DFT results

Q: What does HSE06+D3(BJ) give for monoclinic SnSSe (P2)?
A: The computed smallest valence-to-conduction band gap at the same k-point is 1.422 eV.

Q: What does evGW0@r2SCAN give for monoclinic C3H6MoN2O6 (P21/m) (at a pressure of 4.5 GPa)?
A: The computed smallest valence-to-conduction band gap at the same k-point is 5.457 eV.

Q: What does vdW-DF-cx give for rhombohedral Sr2SiGeH12 (R-3m)?
A: The computed smallest valence-to-conduction band gap at the same k-point is 2.234 eV.

Task: estimate the r2SCAN+rVV10 result for C16H8F6O6S2 (P-1) (at 1.5 GPa).
Answer: computed smallest valence-to-conduction band gap at the same k-point 1.988 eV

Task: estimate the r2SCAN result for cubic TiPdPb (F-43m).
Answer: computed smallest valence-to-conduction band gap at the same k-point 1.160 eV

Q: What does r2SCAN give for tetragonal In4Al2Sb3As3 (P-4m2) (under biaxial strain of +2.4% in the (001) plane)?
A: The computed smallest valence-to-conduction band gap at the same k-point is 0.165 eV.

Q: What does HSE06 give for monoclinic CsKI2O6 (Pm) (under biaxial strain of +0.75% in the (001) plane)?
A: The computed smallest valence-to-conduction band gap at the same k-point is 4.291 eV, the strain-induced change in total energy is 0.124 meV per atom and the average in-plane stress (σ_xx + σ_yy)/2 (tensile > 0) is 0.360 GPa.

Q: What does evGW0@r2SCAN give for SrTi3O7 (P21/m) (-1% uniaxial strain along [100])?
A: The computed smallest valence-to-conduction band gap at the same k-point is 5.170 eV.